With r²SCAN, we obtain for LaNiGe2Si [I4mm] a volume of 18.1 Å3/atom. Calculations on Ca2HgNAs [P4/mmm] with GGA-PBEsol yield a volume of 19.9 Å3/atom.